First-principles data

LDA gives the Ga1 Mg1 Zn1 (100) surface (C2/m, monoclinic) (11.3 Å film) a density of states within about 0.2 eV of the Fermi level of 0.330 states/eV per atom.

AM05 predicts that Fe_Ir in Ge4 Ir1 (P3_121, trigonal) (1 in 6) has a density of states within about 0.4 eV of the Fermi level of 0.265 states/eV per atom.

r2SCAN+D3(BJ)-ATM gives Bi1 Mg7 Te8 (P-4m2, tetragonal) (far pair) (remark: doubtful: the cell, or its vacuum, may be too small for this result) an interaction energy of the pair (negative for attraction) of -0.346 eV.

HSEsol predicts that Al_Hf^{×} (next to 4 Al and 8 Hf) in ordered Hf3In0.5Al0.5 (P4/mmm, tetragonal) (32-atom cell) has a density of states within about 0.4 eV of the Fermi level of 0.667 states/eV per atom.

LDA predicts that Co4 Ni1 (I4/m, tetragonal) has a magnetic moment of 1.39 μB per atom.

PBEsol predicts that P_In^{×} (site 4 of 4) in ordered InP0.625As0.25Sb0.125 (Amm2, orthorhombic) (32-atom cell, from the pure elements) (remark: doubtful) has a formation energy of 1.89 eV.

HSE06 gives Zr2HfTaC2N2 (C2/m) a density of states within about 0.4 eV of the Fermi level of 0.246 states/eV per atom.

r2SCAN gives Sb_Ge (next to 6 Co and 3 Ti) in Co1 Ge1 Ti1 (P31m, trigonal) (1 in 9) (remark: doubtful: the cell isn't fully relaxed) a density of states within about 0.4 eV of the Fermi level of 0.630 states/eV per atom, a spin polarisation near the Fermi level of -6.61 %, a net spin moment of the cell of 6.899 μB and a largest spin moment on one atom of 1.034 μB.

HSE06 gives C_i^{×} in C1 Y5 (R-3m, rhombohedral) (24-atom cell) a density of states within about 0.4 eV of the Fermi level of 0.889 states/eV per atom.

PBEsol gives Hf1 Si2 Ta2 (P4/mbm, tetragonal) a volume of 16.0 Å³ per atom.

PBEsol gives ordered CuI2Br0.5Cl0.5 (Pm, monoclinic) a longitudinal speed of sound in a polycrystal of 2.443 km/s, a transverse speed of sound in a polycrystal of 1.363 km/s and an elastic Debye temperature of 145.0 K.

r2SCAN gives Be8 O1 Se7 (P3m1, trigonal) a hole mass (harmonic mean over directions) of 0.475 m_e, a median energy of the optical transitions of 7.190 eV and an energy of mixing from BeO and BeSe in the P63mc structure of 143.2 meV/atom.

PBEsol predicts that Fe1 Ni5 W2 (I4/mmm, tetragonal) has an elastic Debye temperature of 400.2 K and a highest zone-centre vibration of the computed cell of 258.9 cm⁻¹.

PBEsol gives Cr_Al in D019 trititanium aluminide (1 in 6) a substitution energy of 2.08 eV.

DD-RSH-CAM predicts that Cl2 La2 Pb1 (P-3m1, trigonal) has a computed widest gap near the Fermi level of 0.651 eV and a computed gap between filled and empty levels of 0.651 eV.

PBEsol predicts that a neutral Ge-on-Al antisite (next to 6 Al and 8 Co) in Co4Al3Ge (Pmmm) (32-atom cell, from the pure elements) has a formation energy of 0.80 eV.